Simulation summary

| crystal | symmetry | theory | density of states within about 0.2 eV of the Fermi level [states/eV per atom] | spin polarisation near the Fermi level [%] | largest spin moment on one atom [μB] |
|---|---|---|---|---|---|
| CuNi5 | No. 123 | DFT (LDA) | 1.534 | -73.68 | 0.615 |